Computed values

Compound & Symmetry & Case & Functional & Remark & Result \\
\hline
Ta$_2$Co & I4/mcm & - & HISS & - & electronic DOS in a window of about ±0.4 eV centered on the Fermi energy 0.616 states/eV per atom \\
FeGe2 & I4/mcm & Rh substituting for Fe, 1 in 8 & DFT (PBEsol) & - & electronic DOS in a window of about ±0.4 eV centered on the Fermi energy 0.546 states/eV per atom; spin polarization near the Fermi level -27.50 %; total spin magnetic moment of the cell 7.136 μ_B; maximum spin magnetic moment on a single atom 1.477 μ_B \\
CsLi$_3$Ta$_2$Nb$_2$S$_{12}$ & C2/m & - & MACE-MPA-0 (machine-learned potential) & doubtful: the cell and its end members may not have kept one structure & energy relative to the composition-weighted average of CsLi$_3$Ta$_4$S$_{12}$ and CsLi$_3$Nb$_4$S$_{12}$ in their Im-3 forms 1.804 meV/atom \\
Fe3Sn7 & Im-3m & neutral C interstitial, 40-atom cell & optB88-vdW & - & calculated HOMO-LUMO gap 0.000 eV \\
Hf$_2$Sn & Cmcm & - & optB88-vdW & - & electronic DOS in a window of about ±0.4 eV centered on the Fermi energy 0.643 states/eV per atom \\
Ni6Zn8Ga & R-3 & - & PET-OMat-S (machine-learned potential) & - & Hill-averaged shear modulus G$_H$ 40.15 GPa; isotropic Young's modulus in the Voigt–Reuss–Hill (VRH) scheme 107.4 GPa; elastic constant C$_{11}$ 170.1 GPa; elastic constant C$_{12}$ 92.50 GPa; elastic constant C$_{13}$ 62.75 GPa; elastic constant C$_{33}$ 214.5 GPa \\
ilmenite-type zinc metagermanate & - & Re on the Zn site (Re$_{\mathrm{Zn}}$), 1 out of 8 & vdW-DF2 & doubtful: it includes the strain energy of another functional's geometry & energy of substitution 4.29 eV \\
MgInF$_5$ & C2/c & Tl on the In site (Tl$_{\mathrm{In}}$), 1 out of 4 & AM05 & - & calculated max. energy gap near E$_F$ 3.619 eV; calculated HOMO-LUMO gap 3.619 eV \\
strontium & Im-3m & (111) surface, film thickness 8.1 Å & DFT (PBEsol) & - & electronic DOS in a window of about ±0.2 eV centered on the Fermi energy 1.628 states/eV per atom \\
MgIr$_4$ & I4/m & (110) surface, film thickness 17.2 Å & DFT (r2SCAN) & - & electronic DOS in a window of about ±0.2 eV centered on the Fermi energy 0.724 states/eV per atom \\
Ba$_4$Zn$_2$In & R-3m & (0001) surface, film thickness 9.3 Å & r2SCAN+SOC & - & calculated band-gap energy 0.00 eV \\
Nb$_4$VC$_5$ & C2/m & S on the C site (S$_{\mathrm{C}}$) (next to 4 Nb and 2 V), 1 out of 15 & DFT (r2SCAN) & - & lattice parameter a 10.51 Å; unit cell dimension b 3.158 Å; lattice parameter c 7.739 Å; ⟨d⟩ from the doped site to its 6 NNs 2.449 Å; volume change per atom 3.005 % \\
CuInS2 & Pna21 & (010) surface, 15.5 Å film & DFT (PBEsol) & - & surface energy γ 0.48 J m-2 \\
Au2CuSn3 & P6322 & (11-20) surface, 11.1 Å film & DFT (r2SCAN) & - & mean NN distance 2.699 Å; film thickness t from the outermost nuclear positions 9.526 Å; closest atom–atom distance 2.655 Å \\
ordered YAs$_{0.5}$Sb$_{0.5}$ & - & (11-20)-oriented film, thickness ≈ 8 Å, indices referred to the ordered cell, Lu substituted for the outermost Y & DFT (LDA) & - & work function Φ 4.23 eV \\
Sc$_2$CrSbO$_8$ & Cmmm & neutral Sc vacancy defect (Vac$_{\mathrm{Sc}}$), 24-atom supercell, referenced to the pure elements & hybrid DFT (HSE06) & doubtful: it includes the strain energy of another functional's geometry & E$_f$ 15.27 eV \\